First-principles data

crystal  system  theory  remark  binding energy of the reactant to the surface (negative if bound) [eV]  ΔE_rxn (separated reactants → separated products) [eV]  net energy change from isolated reactants to isolated products at the most favorable site examined [eV]  pre-desorption reaction energy E_rxn (vs. separated reactants) [eV]  ΔE for desorption of the volatile product [eV]
α-cristobalite SiO2(101) with 4.9 single silanols per nm²  reaction O-SiH2(SiH3)* + NH3 → O-SiH2(NH2)* + SiH4 (co-reactant's ligand exchange; following O-H* + Si3H8 → O-SiH2(SiH3)* + SiH4; the grafted Si is bonded to one O of the surface), 1.63 nm² cell  r2SCAN+rVV10  not checked against measurements  -0.79  -0.61  -1.01  -0.86  0.25